Calculated properties

When V-substituted TiO2 (rutile phase, 4 V replacing Ti, 1 Ti vacancy, 16 f.u. cell) (lowest arrangement found, stress-free, space group C2, the ideal rutile cell's axes a ≤ b) is calculated with LDA (remark: not checked against measurements), the lattice constant a is 4.533 Å, the lattice constant b is 4.533 Å, the lattice constant c is 2.901 Å, the volume per formula unit is 29.81 Å³ and the largest deviation of a cell angle from 90° is 0.3 degrees.
When a surface Ga atom (bonded to 3 As, and to N of the adsorbate; 0.2 Å below the adsorbate-free surface's top heavy atom) beside intact adsorbed SiMe3(NHSiMe3) on bare GaAs(110) (coverage 0.74 per nm²) is calculated with HSE06 ΔSCF on r²SCAN+rVV10 geometries (remark: its lab check passed, but had no case like this), the core-level Ga 2p3/2 binding-energy shift (relative to the substrate's own line) is 0.21 eV.
When AlH3Cl(ads) → AlH2Cl(ads) + H(ads) on the Mo(110) surface is calculated with harmonic transition-state theory on r²SCAN+rVV10//rev-vdW-DF2 (remark: the same calculation in rev-vdW-DF2 missed its lab check on barriers; the path may not begin at the reactant's pose; no saddle was found on the path), the log10 of the backward rate constant in s⁻¹ (300 °C, per site at unit coverages) is 6.7.
When pristine hexagonal-phase La2O3(0001) slab after HF adsorption at 11.6 per nm² (1.20 nm² cell) is calculated with r²SCAN+rVV10 (remark: a rebuilt layer, which a real surface needn't reach), the highest occupied level of the slab's upper half (relative to vacuum) is -5.98 eV and the lowest unoccupied level of the slab's upper half (relative to vacuum) is -1.14 eV.
When an O atom (bonded to 2 In, 1 Ga and 1 Zn; 3.72 Å from the defect) at an O vacancy holding two H (charge +2; as one H on metal and a hydroxyl; the missing O was bonded to 3 In and 1 Zn; nearest metals In at 2.1 Å, In at 2.3 Å, Zn at 2.3 Å, In at 2.6 Å and Ga at 3.3 Å) in In-Ga-Zn oxide (amorphous, 4:1:1 metal atomic ratio) is calculated with LAK on r²SCAN geometries (remark: such values missed their lab check; a learned potential made the glass), the quadrupole coupling C_Q of ¹⁷O is 1.75 MHz.
When N_{i} migration in gold in Fm-3m, No. 225 is calculated with r²SCAN+rVV10 on rescaled r²SCAN geometries (remark: the same calculation in r2SCAN missed its lab check on diffusivities), the migration barrier for diffusion in three dimensions (without zero-point energy) is 0.68 eV and the migration barrier for diffusion in three dimensions (with zero-point energy from r2SCAN) is 0.65 eV.
We ran r²SCAN on r²SCAN+rVV10 geometries on an N atom (bonded to 2 C and Si, and to Zr of the surface) of intact adsorbed SiH2(NEt2)2 on clean monoclinic ZrO2(-111) surface (coverage 0.75 per nm²) and found that its Bader charge of N (ground state) is -1.48 e, its Bader charge of N (with the core hole, counting its charge) is -1.31 e and its adsorbate's gain of Bader electrons with the core hole (which overstates the charge transfer) is 0.21.
We ran r²SCAN + transition-state theory with a kT/h prefactor on an O vacancy near the interface of amorphous SiO2 on β-Ga2O3(-201) (1.0 Å into the β-Ga2O3 from interface 1, total charge +2, reaction: H in the O vacancy + H on a nearby anion → the vacancy + H2) (remark: one path at one site in one model; not checked against measurements) and found that its log10 of the zero-point-corrected forward rate per second (at 125 °C) is -2.3, its log10 of the zero-point-corrected forward rate per second (at 400 °C) is 4.1, its log10 of the zero-point-corrected reverse rate per second (at 125 °C) is -3.4 and its log10 of the zero-point-corrected reverse rate per second (at 400 °C) is 3.5.